DFT results

GaAlInScN₄ (Pm, No. 6) by HSE (remark: doubtful: it includes the strain energy of another functional's geometry) → energy of mixing from ScInGa2N4 and ScInAl2N4 in the Pm structure -0.836 meV/atom